the reaction N2H4* + F* → NH2NH* + HF* on Mo(110) precovered with 10.7 F per nm², 1.12 nm² cell; harmonic transition-state theory on RPBE//rev-vdW-DF2 (remark: the layer rearranges into a higher form than its reference, and a lower one may exist; the layer has a lower arrangement that the search missed); 200 °C forward rate constant per site at unit coverages, log10(k/s⁻¹): -1.6; 300 °C forward rate constant per site at unit coverages, log10(k/s⁻¹): 0.9; 400 °C forward rate constant per site at unit coverages, log10(k/s⁻¹): 2.7
acetylacetonate transfer from adsorbed Al(acac) to the Ru(101̄5) surface to leave a bare Al adatom, acac: acetylacetonate; harmonic transition-state theory on RPBE//rev-vdW-DF2 (remark: the barrier may be too low, as DFT didn't follow the whole path); base-10 logarithm of the forward reaction rate constant in s⁻¹ at 200 °C: 0.8; base-10 logarithm of the forward reaction rate constant in s⁻¹ at 300 °C: 2.9; base-10 logarithm of the forward reaction rate constant in s⁻¹ at 400 °C: 4.4; log10 of the backward rate constant in site⁻¹ s⁻¹ at 300 °C and unit coverages: 5.5